Computed values

Q: What does DFT (PBEsol) give for PbSnSSe (R3m)?
A: The shear modulus (VRH average) is 32.14 GPa, the polycrystalline Young's modulus (Hill) is 80.73 GPa, the c11 is 95.64 GPa, the c12 is 27.83 GPa, the c13 is 41.95 GPa and the c33 is 81.29 GPa.